Calculated properties

aluminum nitride AlN, N self-interstitial by r²SCAN -> binding energy of a single interstitial N atom -4.82 eV, volume occupied by a single inserted N atom 10.7 Å³, change in total magnetic moment of the cell on adding one N atom 1 μB